Computed values

Compound  System  Functional  Remark  Hf 4f core-level shift relative to the perfect crystal [eV]  Hf 4f initial-state CLS vs. defect-free bulk [eV]  Screening contribution to the Hf 4f binding-energy shift with respect to the pristine crystal [eV]
m-HfO$_2$  $\mathrm{Cu_{Hf}}$, charge -3, atom: Hf with 7 O at 1.95 to 2.32 Å, 3.4 Å from the defect  r2SCAN ΔSCF  such values missed their lab check, which had only other elements; the frozen core may make Hf's shifts 10 to 20% too large  -1.03  -0.90  -0.13